According to ωB97X-D3(BJ), gaseous AsHI (name: hydridoiodoarsenic) has a Hirshfeld charge on the As atom of 0.10 e, a Hirshfeld charge on the H atom of -0.02 e, a Hirshfeld charge on the I atom of -0.08 e, a Hirshfeld spin population on the As atom of 0.84, a Hirshfeld spin population on the H atom of 0.02 and a Hirshfeld spin population on the I atom of 0.14.
At the ωB97X-D3(BJ) level, gaseous As(OMe)⁻ (doublet, anion of: methoxoarsenic) shows a Hirshfeld charge on the As atom of -0.61 e, a Hirshfeld charge on the methoxo ligand of -0.39 e, a Hirshfeld spin population on the As atom of 0.89 and a Hirshfeld spin population on the methoxo ligand of 0.11.
At the ωB97X-D3(BJ) level, gaseous AsEt3 (name: triethylarsine) shows a Hirshfeld charge on the As atom of 0.15 e and a Hirshfeld charge on each ethyl ligand of -0.05 e.
At the ωB97X-D3(BJ) level, gaseous AsH2Ph (name: phenylarsine) shows a Hirshfeld charge on the As atom of 0.11 e, a Hirshfeld charge on each lone H on the central As of -0.02 e and a Hirshfeld charge on the phenyl ligand of -0.06 e.
At the ωB97X-D3(BJ) level, gaseous As(OEt)3⁺ (doublet, cation of: triethoxyarsine) shows a Hirshfeld charge on the As atom of 0.68 e, a Hirshfeld charge on each ethoxo ligand of 0.11 e, a Hirshfeld spin population on the As atom of 0.43 and a Hirshfeld spin population on each ethoxo ligand of 0.19.
At the ωB97X-D3(BJ) level, gaseous As(OEt)2⁻ (singlet, anion of: diethoxoarsenic) shows a Hirshfeld charge on the As atom of -0.23 e and a Hirshfeld charge on each ethoxo ligand of -0.39 e.
At the ωB97X-D3(BJ) level, gaseous AsF3⁺ (doublet, cation of: arsenic trifluoride) shows a Hirshfeld charge on the As atom of 1.04 e, a Hirshfeld charge on each F atom of -0.01 e, a Hirshfeld spin population on the As atom of 0.57 and a Hirshfeld spin population on each F atom of 0.14.
At the ωB97X-D3(BJ) level, gaseous AsF4 (name: arsenic tetrafluoride) shows a Hirshfeld charge on the As atom of 0.66 e, a least positive Hirshfeld charge on one F atom of -0.18 e, a most positive Hirshfeld charge on one F atom of -0.15 e, a Hirshfeld spin population on the As atom of 0.50, a lowest Hirshfeld spin population on one F atom of 0.04 and a highest Hirshfeld spin population on one F atom of 0.21.
At the ωB97X-D3(BJ) level, gaseous As(vinyl)2⁺ (singlet, cation of: divinylarsenic) shows a Hirshfeld charge on the As atom of 0.55 e and a Hirshfeld charge on each vinyl ligand of 0.23 e.
According to ωB97X-D3(BJ), gaseous AsMe2(NHMe) (name: dimethyl(methylamino)arsine) has a Hirshfeld charge on the As atom of 0.21 e, a Hirshfeld charge on each methyl ligand of -0.06 e and a Hirshfeld charge on the methylamido ligand of -0.11 e.
According to ωB97X-D3(BJ), gaseous AsOBr3 (name: tribromooxoarsenic) has a Hirshfeld charge on the As atom of 0.44 e, a Hirshfeld charge on the O atom of -0.38 e and a Hirshfeld charge on each Br atom of -0.02 e.
According to ωB97X-D3(BJ), gaseous AsHBr⁺ (singlet, cation of: bromohydridoarsenic) has a Hirshfeld charge on the As atom of 0.69 e, a Hirshfeld charge on the H atom of 0.06 e and a Hirshfeld charge on the Br atom of 0.26 e.